First-principles data

[DFT (PBEsol)] Sc3RhGa2 in P4/mmm, (110) surface, 9.3 Å film: density of states within about 0.2 eV of the Fermi level = 0.744 states/eV per atom
[hybrid DFT (HSE06)] NaBeP in P63/mmc: theoretical widest gap near the Fermi level = 2.265 eV, theoretical gap between filled and empty levels = 2.265 eV
[DFT (LDA)] In5Ga3S8 in Cm (remark: doubtful: it includes the strain energy of another functional's geometry): energy of mixing from GaS and InS in the P63/mmc structure = 17.42 meV/atom
[mTASK] Y5InTe4 (0 0 1) in I4/m, 9.1 Å thick film: work function = 2.26 eV
[hybrid DFT (HSE06)] Hf3Zr3ZnBi2 in P31m, neutral Zn-on-Zr antisite, 27-atom cell: density of states within about 0.4 eV of the Fermi level = 0.450 states/eV per atom
[HSEsol] BaSn2Ge in I-42m: density of states within about 0.4 eV of the Fermi level = 0.390 states/eV per atom
[SOGGA] Fe2Zr3Si4 in C2/m, Hf substituting for Zr (13-fold site), 1 in 9: density of states within about 0.4 eV of the Fermi level = 0.559 states/eV per atom
[DFT (r2SCAN)] RhPt2Ga2 in P-3m1, neutral Rh antisite on the Ga site (Rh(Ga)), supercell of 45 atoms: mean outward shift of the defect site's first shell of neighbours = 0.041 Å, largest shift of a host atom = 0.082 Å
[DFT (r2SCAN)] Mg2Pd3Sn2 in R3m, neutral missing Sn atom (V(Sn)) (11-fold site), 28-atom host supercell, chemical potentials taken from the elemental phases: formation energy = 2.06 eV
[r2SCAN+D3(BJ)-ATM] Zr3TaN2 (0 1 0) in Cmcm, 11.0 Å thick film: density of states within about 0.2 eV of the Fermi level = 0.648 states/eV per atom
[DFT (r2SCAN)] YZnNiGe2 in I-4m2, Y-site Hf (Hf(Y)), site fraction 1/5: density of states within about 0.4 eV of the Fermi level = 0.228 states/eV per atom
[SCAN+rVV10] Rh3Sn4 in C2/m: density of states within about 0.2 eV of the Fermi level = 0.453 states/eV per atom